DFT results

| Formula | Theory | Newly formed Sn–F bond distance in product 1 [Å] | First-product Mayer bond order for the newly created Sn–F bond | q_Sn (Hirshfeld, product 1) [e] | H–Cl internuclear separation for the new bond in the second-listed product [Å] | Mayer bond index for the H-Cl bond formed in the second product |
|---|---|---|---|---|---|---|
| protonolysis reaction SnCl2F2(g) + HF(g) → SnClF3(g) + HCl(g) | ωB97X-D3(BJ) | 1.88 | 0.90 | 0.86 | 1.28 | 0.99 |